Calculated properties

ordered Sr0.5Ca0.5Ag5 [#47] | r2SCAN | plasma frequency: 6.24 eV | rms Fermi velocity: 9.64 ×10⁵ m/s | resistivity times mean free path: 12.7 ×10⁻¹⁶ Ω m² | lowest plasma frequency: 5.35 eV | highest plasma frequency: 7.70 eV | resistivity times mean free path along best axis: 9.01 ×10⁻¹⁶ Ω m²
Fe4MgAs12 [#204] | r2SCAN | energy of formation: -0.1 eV per atom